Computed values

Formula & System & Theory & Remark & Be 1s binding energy minus that of beryllium substituting for silicon in charge state -2 [eV] \\
\hline
4H-silicon carbide & beryllium on the carbon site, 4H polytype, charge +2, on the C site with 4 Si at 1.89 Å, atom: Be with 3 C at 1.83 to 1.84 Å and 6 Si at 2.20 to 2.44 Å, part of the defect & r2SCAN ΔSCF & such values missed their lab check, which had only other elements & 3.64 \\